Task: estimate the r²SCAN result for Ni<sub>5</sub>Mn<sub>2</sub>O<sub>8</sub>(001) surface (space group Immm) (remark: may be polar).
Answer: surface energy σ 1.07 J/m2

Q: What does r²SCAN+rVV10 give for ScZrAsP (space group P4/nmm)?
A: The volumetric mass density is 5.22 g/cm3, the energy relative to competing phases is 22 meV/atom, the energy of cohesion is 5.77 eV per atom and the density of states at the Fermi energy is 0.28 per eV per atom.